Simulation summary

| formula | system | functional | remark | result |
|---|---|---|---|---|
| silicon nitride wet-etch step in which aqueous HF with HCl breaks the Si-N bond of the model cluster Si(NH₂)(OH)₂-NHSiH₃ | 3 more waters included explicitly, 1 mol dm⁻³ etchant with its components already associated, proceeds associatively | LC-ωPBE-D3(BJ)/SMD//B3LYP-D4 | this method missed its lab check; probably overstates the barrier, as another protonated group would leave first; rough, as its top isn't a saddle; ωB97M-V's Si-N barriers are far below those from measured etch rates | free energy of activation ΔG_act (25 °C, max. rise from reactants or any prior minimum) 26.6 kJ mol⁻¹; per-bond log10 TST rate (rate in s⁻¹) for 1 M preassociated etchant at T = 25 °C 8.1 |
| H-terminated Si(110) (one H per surface Si atom) | etch step (*Si)(*SiH)2SiH + Cl2(g) → (*Si)(*SiH)SiHCl + *SiHCl (Cl2 breaking the Si-Si chain bond), simulation box with 1.25 nm² in-plane area | r2SCAN+rVV10 | its k-points omit Γ, so the gap may be too wide | pre-reaction highest occupied energy level of the slab with respect to vacuum -5.31 eV; slab LUMO energy vs. vacuum before the reaction step -3.23 eV; highest occupied orbital energy ε_HOMO of the slab relative to E_vac (post-step, any volatile product removed) -5.54 eV; E_LUMO of the reacted slab (E_vac = 0, any gas product removed) -3.50 eV |